Q: What does r²SCAN give for AlZnAgTe3 [P1] (remark: doubtful)?
A: The hole mass (harmonic mean over directions) is 0.647 m_e.

Q: What does r²SCAN give for Zr3Sr2O8 [C2/m]?
A: The hole mass (harmonic mean over directions) is 2.255 m_e.